Computed values

monoclinic calcium magnesium tin nitride CaMg3SnN4 [Cm] by DFT (r2SCAN) => mass per unit volume 3.857 g/cc, mean distance to the closest neighbouring atom 2.090 Å, lattice parameter along the a axis 11.47 Å, lattice parameter b 3.412 Å, unit-cell parameter c 8.365 Å, lattice parameter β (conventional cell) 130.8 degrees
monoclinic indium gallium oxide InGaO2 [C2/c] by DFT (PBEsol) => mass per unit volume 5.412 g/cc, mean distance to the closest neighbouring atom 2.000 Å, lattice parameter along the a axis 7.670 Å, lattice parameter b 7.531 Å, unit-cell parameter c 5.274 Å, lattice parameter β (conventional cell) 119.3 degrees
monoclinic Mg2Ge2PBiAs2 [C2] by DFT (r2SCAN) => mass per unit volume 4.661 g/cc, mean distance to the closest neighbouring atom 2.463 Å, lattice parameter along the a axis 12.66 Å, lattice parameter b 6.029 Å, unit-cell parameter c 6.128 Å, lattice parameter β (conventional cell) 117.3 degrees
Ga5N4 [R-3m] by r2SCAN+D3(BJ) => mass per unit volume 7.288 g/cc, mean distance to the closest neighbouring atom 2.112 Å, lattice parameter along the a axis 2.988 Å, unit-cell parameter c 35.77 Å, average distance from the Ga site to its first coordination shell 2.113 Å
Ta2NbPt3Al6 [Cmmm] by DFT (r2SCAN) => mass per unit volume 10.75 g/cc, mean distance to the closest neighbouring atom 2.702 Å, lattice parameter along the a axis 4.080 Å, lattice parameter b 12.17 Å, unit-cell parameter c 7.480 Å, average distance from Nb to its 12 nearest neighbors 2.882 Å
rhombohedral Ga2InB2Sb5 [R3m] by DFT (r2SCAN) => mass per unit volume 5.736 g/cc, mean distance to the closest neighbouring atom 2.457 Å, lattice parameter along the a axis 4.140 Å, unit-cell parameter c 51.78 Å, average distance from the Sb site to its first coordination shell 2.500 Å
rhombohedral lutetium indium bismuth oxide Lu2InBiO6 [R3] by DFT (r2SCAN) => mass per unit volume 9.066 g/cc, mean distance to the closest neighbouring atom 2.186 Å, lattice parameter along the a axis 5.707 Å, mean distance between the indium site and the 3 closest atoms 2.171 Å
orthorhombic magnesium zinc selenide MgZnSe2 [Pmn2_1] by hybrid DFT (HSE06) => mass per unit volume 4.491 g/cc, mean distance to the closest neighbouring atom 2.464 Å, lattice parameter along the a axis 3.868 Å, lattice parameter b 7.826 Å, unit-cell parameter c 6.048 Å, mean distance between the zinc site and the 4 closest atoms 2.484 Å
monoclinic Zn2Mg2CdS2Te3 [Cm] by DFT (r2SCAN) => mass per unit volume 4.458 g/cc, mean distance to the closest neighbouring atom 2.492 Å, lattice parameter along the a axis 14.14 Å, lattice parameter b 4.269 Å, unit-cell parameter c 10.50 Å, lattice parameter β (conventional cell) 119.7 degrees
orthorhombic molybdenum palladium silicide Mo2PdSi3 [Amm2] by DFT (r2SCAN) => mass per unit volume 7.557 g/cc, mean distance to the closest neighbouring atom 2.551 Å, lattice parameter along the a axis 4.496 Å, lattice parameter b 4.503 Å, unit-cell parameter c 8.306 Å, mean distance between the palladium site and the 10 closest atoms 2.684 Å
Ac4SeS3Br4 [I-42m] by DFT (r2SCAN) => mass per unit volume 5.928 g/cc, mean distance to the closest neighbouring atom 3.098 Å, lattice parameter along the a axis 7.300 Å, unit-cell parameter c 14.75 Å, average distance from S to its 4 nearest neighbors 2.981 Å, average distance from Se to its 4 nearest neighbors 3.042 Å
orthorhombic titanium iron boride TiFeB2 [Amm2] by DFT (r2SCAN) => mass per unit volume 5.600 g/cc, mean distance to the closest neighbouring atom 2.004 Å, lattice parameter along the a axis 2.987 Å, lattice parameter b 3.099 Å, unit-cell parameter c 8.030 Å, mean distance between the titanium site and the 7 closest atoms 2.293 Å
Ca4Cd [I4/m] by DFT (r2SCAN) => mass per unit volume 2.444 g/cc, mean distance to the closest neighbouring atom 3.306 Å, mean distance between the cadmium site and the 8 closest atoms 3.306 Å
La3Bi2Se [Immm] by DFT (r2SCAN) => mass per unit volume 7.409 g/cc, mean distance to the closest neighbouring atom 3.209 Å, lattice parameter along the a axis 4.583 Å, lattice parameter b 6.508 Å, unit-cell parameter c 13.73 Å, mean distance between the selenium site and the 6 closest atoms 3.193 Å
FeGa2Se4 [I-4] by DFT (PBEsol) => mass per unit volume 5.196 g/cc, mean distance to the closest neighbouring atom 2.404 Å, lattice parameter along the a axis 5.505 Å, unit-cell parameter c 10.78 Å, mean distance between the iron site and the 4 closest atoms 2.393 Å
monoclinic rubidium sodium thallium iodide Rb2NaTlI4 [P2/m] by hybrid DFT (HSE06) => mass per unit volume 4.133 g/cc, mean distance to the closest neighbouring atom 3.479 Å, lattice parameter along the a axis 8.740 Å, lattice parameter b 5.034 Å, unit-cell parameter c 8.761 Å, lattice parameter β (conventional cell) 109.2 degrees
defect stannite ZnGa2Se4 [I-42m] by DFT (PBEsol) => mass per unit volume 5.301 g/cc, mean distance to the closest neighbouring atom 2.431 Å, lattice parameter along the a axis 5.422 Å, unit-cell parameter c 11.10 Å, mean distance between the gallium site and the 4 closest atoms 2.429 Å [observed: ZnGa2Se4 (phase not stated): density = 5.21 g/cm³ (structure assignment uncertain)]
triclinic Ba3As2P4N8O6 [P-1] by hybrid DFT (HSE06) => mass per unit volume 4.689 g/cc, mean distance to the closest neighbouring atom 1.751 Å, lattice parameter along the a axis 6.429 Å, lattice parameter b 7.482 Å, unit-cell parameter c 7.521 Å, average distance from P to its 4 nearest neighbors 1.613 Å
cubic barium thallium tantalum oxide Ba2TlTaO6 [Fm-3m] by DFT (r2SCAN) => mass per unit volume 8.379 g/cc, mean distance to the closest neighbouring atom 2.208 Å, lattice parameter along the a axis 8.431 Å, mean distance between the barium site and the 12 closest atoms 2.983 Å [observed: a = 8.42 Å (ordered perovskite)]
tetragonal Sn2Ca2SbP [P4mm] by DFT (r2SCAN) => mass per unit volume 4.520 g/cc, mean distance to the closest neighbouring atom 2.730 Å, lattice parameter along the a axis 4.321 Å, unit-cell parameter c 9.252 Å, average distance from the Sb site to its first coordination shell 2.739 Å
K2HgBr4 [C2/m] by DFT (r2SCAN) => mass per unit volume 4.155 g/cc, mean distance to the closest neighbouring atom 2.907 Å, lattice parameter along the a axis 14.90 Å, lattice parameter b 4.416 Å, unit-cell parameter c 8.443 Å, lattice parameter β (conventional cell) 120.6 degrees
cubic TiCa2GeO6 [Fm-3m] by DFT (PBEsol) => mass per unit volume 4.535 g/cc, mean distance to the closest neighbouring atom 2.034 Å, lattice parameter along the a axis 7.574 Å, mean distance between the calcium site and the 12 closest atoms 2.678 Å
monoclinic cesium ozonide [P2_1] by DFT (r2SCAN) => mass per unit volume 3.807 g/cc, mean distance to the closest neighbouring atom 1.778 Å, lattice parameter along the a axis 4.450 Å, lattice parameter b 5.760 Å, unit-cell parameter c 6.232 Å, lattice parameter β (conventional cell) 98.86 degrees
YSeO [Cmce] by DFT (r2SCAN) => mass per unit volume 5.648 g/cc, mean distance to the closest neighbouring atom 2.300 Å, lattice parameter along the a axis 12.77 Å, lattice parameter b 5.825 Å, unit-cell parameter c 5.814 Å, average distance from the Se site to its first coordination shell 2.376 Å